Calculated properties

With TASK on r2SCAN geometries, we obtain for InAlP2:Be (P-4m2, [Be] = 6.8×10²⁰ cm⁻³, 6.25% of In sites) (ordered alloy, periodic dopants in charge state q = 0, undoped lattice parameters from r2SCAN, w/o SOC) (remark: not checked against measurements) a height of the valence-band maximum (VBM) above the Fermi energy of 0.204 eV and an EC − EF of 2.791 eV.
With r2SCAN, we obtain for Si3Ge:B (P-4m2, [B] = 3.8×10²⁰ cm⁻³, 1.04% of Si sites) (ordered alloy, neutral dopants in periodic images, 4 Si neighbours, cell of undoped host at r2SCAN, -42m, no SOC) (remark: not checked against measurements; another form is close in energy, and other methods may prefer it) a height of the valence-band maximum (VBM) above the Fermi energy of 0.186 eV and an EC − EF of 0.711 eV.
Calculations on ZnSe (F-43m) at 6.25% P occupancy of the Se site (1.4×10²¹ P atoms per cm³) (neutral dopants arranged periodically, fixed undoped r2SCAN cell, without spin-orbit interaction) with TASK on r2SCAN geometries (remark: not checked against measurements) yield a depth of EF below the valence-band edge for rigid undoped-host bands with the same hole count of 0.228 eV and a Fermi-level DOS of the undoped crystal in the rigid-band approximation (RBA) at the same hole density p of 9.3e+21 per eV per cm³.
Calculations on BP (F-43m) at 3.12% Si occupancy of the P site (1.3×10²¹ Si atoms per cm³) (neutral dopants arranged periodically, fixed undoped r2SCAN cell, without spin-orbit interaction) with HSE06 on r2SCAN geometries (remark: not checked against measurements) yield a Fermi level position below the valence band maximum of the undoped host at the same hole concentration with a jellium background of 0.365 eV.
Calculations on GaP (F-43m) with Ge on 6.25% of the P sites (1.5×10²¹ cm⁻³) (periodic array of neutral dopants, at the undoped r2SCAN lattice, no spin-orbit coupling) with r2SCAN (remark: not checked against measurements) yield a depth of EF below the valence-band edge for rigid undoped-host bands with the same hole count of 0.335 eV and a Fermi-level DOS of the undoped crystal in the rigid-band approximation (RBA) at the same hole density p of 7.3e+21 per eV per cm³.
Calculations on AlSb (F-43m) with Ge on 6.25% of the Sb sites (1.1×10²¹ cm⁻³) (periodic array of neutral dopants, at the undoped r2SCAN+rVV10 lattice, no spin-orbit coupling) with LAK on r2SCAN geometries (remark: not checked against measurements) yield a height of the valence-band maximum (VBM) above the Fermi energy of 0.272 eV and an EC − EF of 1.870 eV.
With r2SCAN, we obtain for beryllium-doped SiGe (F-43m) with a dopant concentration of 3.7×10²⁰ atoms/cm³ (1.56% of the silicon replaced) (ordered alloy, periodic dopants in charge state q = 0, undoped lattice parameters from r2SCAN, w/o SOC) (remark: not checked against measurements) a height of the valence-band maximum (VBM) above the Fermi energy of 0.270 eV and an EC − EF of 0.976 eV.
With r2SCAN, we obtain for germanium-doped AlSb (F-43m) with a dopant concentration of 5.4×10²⁰ atoms/cm³ (3.12% of the antimony replaced) (non-SOC calculation, ordered array of charge-neutral dopants, undoped r2SCAN+rVV10 cell parameters) (remark: not checked against measurements) a Fermi level position below the valence band maximum of the undoped host at the same hole concentration with a jellium background of 0.174 eV.
With LAK on r2SCAN geometries, we obtain for silicon-doped AlAs (F-43m) with a dopant concentration of 6.8×10²⁰ atoms/cm³ (3.12% of the arsenic replaced) (neutral dopants arranged periodically, fixed undoped r2SCAN cell, without spin-orbit interaction) (remark: not checked against measurements) a height of the valence-band maximum (VBM) above the Fermi energy of 0.119 eV and an EC − EF of 2.160 eV.
Calculations on SiGe (F-43m) with Cd on 6.25% of the Ge sites (1.5×10²¹ cm⁻³) (ordered alloy, periodic array of neutral dopants, at the undoped r2SCAN lattice, no spin-orbit coupling) with TASK on r2SCAN geometries (remark: not checked against measurements) yield a depth of EF below the valence-band edge for rigid undoped-host bands with the same hole count of 0.744 eV and a Fermi-level DOS of the undoped crystal in the rigid-band approximation (RBA) at the same hole density p of 7e+21 per eV per cm³.
With TASK on r2SCAN geometries, we obtain for InSb (F-43m) with Mg on 1.56% of the In sites (2.3×10²⁰ cm⁻³) (periodic array of neutral dopants, at the undoped r2SCAN+rVV10 lattice, no spin-orbit coupling) (remark: not checked against measurements) a height of the valence-band maximum (VBM) above the Fermi energy of 0.131 eV and an EC − EF of 0.571 eV.
Calculations on silicon-doped InSb (F-43m) with a dopant concentration of 4.5×10²⁰ atoms/cm³ (3.12% of the antimony replaced) (non-SOC calculation, ordered array of charge-neutral dopants, undoped r2SCAN+rVV10 cell parameters) with TASK on r2SCAN geometries (remark: not checked against measurements) yield a height of the valence-band maximum (VBM) above the Fermi energy of 0.208 eV and an EC − EF of 0.621 eV.